We ran SCAN on CoFe₃Mn₂ (P3m1) and found that its mean density of states in a window of roughly ±0.2 eV centred on EF is 1.216 states/eV per atom. When HfN₂W (P6̄m2) is calculated with DFT (PBE), the mean density of states in a window of roughly ±0.2 eV centred on EF is 0.290 states/eV per atom.